Calculated properties

r2SCAN+rVV10 predicts that the (110) surface of Li2SnSe3 (Cc) has a surface energy of 0.42 J/m2. DFT-r2SCAN gives the (101) surface of Sc6Rh2Sn (Immm) a surface energy of 1.31 J/m2.